| Compound | System | Method | Remark | Band position (harmonic approximation) [cm-1] |
|---|---|---|---|---|
| bare AlN(10-10) | band of the Al-O stretch of O bonded to Al and Mo (mixed with the Mo-O stretch of O bonded to Al and Mo; motion of the slab's own bonds; one mode per cell) at the reacting site after the step MoO2Cl2 → MoO2Cl* + Cl*, 0.9 nm² cell | r2SCAN+rVV10 | the product may have lower forms | 668 |